Calculated properties

According to PBEsol on r2SCAN geometries, Pt diffusion via vacancies in Ni2Si (space group Pnma) (Ni-site species + V_Ni pair, cell setting with b < a < c) (remark: the same calculation in r2SCAN missed its lab check) has an Ea for diffusion at constant cv of 1.19 eV.